DFT results

Crystal  Symmetry  Functional  Density [g/cm³]
Cr2Si5O12  P-1  r2SCAN+U  2.67